Simulation summary

## cleavage of the Si–O bond by aqueous OH⁻ in the SiF3-OSiH3 cluster model of SiO2, 4 further explicit waters, etchant at 1 mol/L, associative path
PBE0-D3(BJ)/SMD//B3LYP-D4 results
remark: this method missed its lab check; in ωB97M-V/SMD it lies below a neighboring minimum, so is no barrier from that side
Gibbs energy of the third transition state relative to the separated reactants (2 H transfers, 25 °C): -13.0 kJ/mol
Gibbs energy of the fourth transition state relative to the separated reactants (H transfer, 25 °C): -15.9 kJ/mol

## bare TiN (100) substrate, surface Ti atom (bonded to 5 N, and to Cl of the adsorbate; level with the adsorbate-free surface's top heavy atom; one of 2 alike) beside the adsorbed product of the step TiCl4 → TiCl3* + Cl*, coverage 0.86 per nm²
r2SCAN ΔSCF on r2SCAN+rVV10 geometries results
remark: its lab check passed, but had no case like this; not fully relaxed in its magnetic state; its calibration, in a metal, may not carry over; the product may have lower forms
core-level Ti 2p3/2 binding energy (from the Fermi level, calibrated to one measured line): 454.78 eV

## gas-phase reaction Ru(C2H5)Cp(CO)2 + Si(CH3)(OSiH3)3 → Ru(C2H5)(CH3)(CO)2 + Si(OSiH3)3(cyclo[CHCHCHCHCH]), second reactant: a molecular model of a methyl; surface modeled: a low-k organosilicate
ωB97M-V//ωB97X-D3(BJ) (ωB97X-V for some structures) results
remark: not checked against measurements
reaction enthalpy at 298 K: 239.0 kJ/mol
Gibbs energy of reaction at 100 °C and 1 bar: 233.2 kJ/mol
Gibbs energy of reaction at 200 °C and 1 bar: 231.5 kJ/mol
Gibbs energy of reaction at 300 °C and 1 bar: 229.7 kJ/mol
Gibbs energy of reaction at 400 °C and 1 bar: 227.9 kJ/mol

## single Sb adatom on the Ta(110) surface
DFT (PBEsol) results
remark: not checked against measurements
adsorption energy from the free atom (negative if bound): -4.890 eV

## a free-standing (100) film of 6 cation layers cut from polar orthorhombic (Pca21) ZrO2, polar axis c, 1×2 cell, bare, doped with 1 Y for Zr and 1 interstitial H per 51 Å² cell, dopants in the middle layers
PBEsol on r2SCAN+rVV10 geometries results
remark: not checked against measurements; the doped film is only metastable
solution energy (taking up bixbyite Y2O3 and H2O and giving off monoclinic ZrO2): 0.183 eV per Y
magnitude of the change on doping in the vacuum-level step: 0.33 eV

## N2H4* + I* → NH2NH* + HI* on the Mo/N-terminated β-Mo2N(001) surface
rev-vdW-DF2 results
remark: this method missed its lab check
activation barrier from the separately adsorbed reactants: 2.06 eV

## amorphous In-Zn oxide (In:Zn = 1:2), O atom (bonded to 1 In and 3 Zn; 2.56 Å from the defect) at an O vacancy with one H 3.9 Å away (charge -1; as H on metal; the missing O was bonded to 1 In and 3 Zn; the metals nearest to the vacant site are In at 1.7 Å, Zn at 1.8 Å, In at 2.4 Å, In at 2.5 Å and Zn at 3.2 Å)
DFT (r2SCAN) results
remark: such values missed their lab check; a learned potential made the glass; it may ionize in a larger cell; metals trap two of the electrons, and in HSE06 such forms are almost never as stable as charge +1; includes a lasting rearrangement of the glass
quadrupole coupling C_Q of ¹⁷O: -1.07 MHz
field-gradient asymmetry η: 0.56

## GaN, Li-In pair (Li(Ga)–In(Ga)), charge 0, spin 1, about C1 symmetry, nucleus: Ga with 4 N at 1.92 to 1.94 Å, 1.94 Å from the atom with the most spin
hybrid DFT (HSE06) results
remark: the isotropic part lacks core polarization
principal ⁶⁹Ga hyperfine value (smallest in size): -51.4 MHz
principal ⁶⁹Ga hyperfine value (middle in size): -53.3 MHz
principal ⁶⁹Ga hyperfine value (largest in size): -54.2 MHz